Calculated properties

r2SCAN+rVV10 gives strontium selenogallate in Cccm, no. 66 a mean linear thermal expansion (100 K) of 10.7 ppm/K, a mean linear thermal expansion (200 K) of 13.0 ppm/K, a mean linear thermal expansion (300 K) of 13.6 ppm/K, a mean linear thermal expansion (400 K) of 13.8 ppm/K, a mean linear thermal expansion (500 K) of 13.9 ppm/K and a mean linear thermal expansion (700 K) of 14.0 ppm/K. HSE06 + SOC predicts that holes in Ca$_3$Ga$_2$N$_4$ in C2/c, no. 15 has a highest power factor over relaxation time (300 K) of 4.4 ×10¹⁰ W/(m K² s), a highest power factor over relaxation time (600 K) of 16 ×10¹⁰ W/(m K² s) and a highest power factor over relaxation time (900 K) of 30 ×10¹⁰ W/(m K² s). r2SCAN meta-GGA gives orthoenstatite magnesium metasilicate a vibrational free energy (50 K) of 93 meV/atom, a vibrational free energy (100 K) of 92 meV/atom, a vibrational free energy (200 K) of 87 meV/atom, a vibrational free energy (298 K) of 77 meV/atom, a vibrational free energy (600 K) of 14 meV/atom and a vibrational free energy (1000 K) of -122 meV/atom. r2SCAN meta-GGA gives LaCu$_3$S$_3$ in R-3, no. 148 (at T = 300 K) a median free path (heat carriers) of 20 nm, a median speed (heat carriers) of 2.4 km/s and a median lifetime (heat carriers) of 7.1 ps. r2SCAN meta-GGA gives La$_2$Fe$_2$O$_3$S$_2$ in I4/mmm, no. 139 (at T = 300 K) a median speed (heat carriers along the worst direction) of 1.8 km/s and a median lifetime (heat carriers along the worst direction) of 17 ps. r2SCAN meta-GGA gives Mg$_4$SiS$_6$ in Cc, no. 9 an electron Frohlich coupling of 1.83, an electron polaron binding of 62 meV, an electron polaron mass of 0.56 m_e, a hole Frohlich coupling of 3.05, a hole polaron binding of 107 meV and a hole polaron mass of 2.3 m_e. r2SCAN+U predicts that ZnNiTiO4 in Imma (at 600 K) has a lattice thermal conductivity of 5.6 W/(m K), an isotopically pure lattice thermal conductivity of 5.6 W/(m K), a lattice thermal conductivity in 100 nm grains of 4.1 W/(m K), a lattice thermal diffusivity of 1.5 mm²/s, an isochoric heat capacity of 3.63 MJ/(m³ K) and a heat capacity weighted anharmonic linewidth percent of frequency of 7.7. r2SCAN+U and HSE06 predicts that NiMnP$_2$O$_7$ in C2, no. 5 (remark: signs depend on the cell's orientation) has a piezoelectric stress coefficient (e14) of 0.51 C/m², a piezoelectric stress coefficient (e16) of 0.87 C/m², a piezoelectric stress coefficient (e21) of -0.20 C/m², a piezoelectric stress coefficient (e22) of -0.07 C/m², a piezoelectric stress coefficient (e23) of -0.16 C/m² and a piezoelectric stress coefficient (e25) of 0.10 C/m².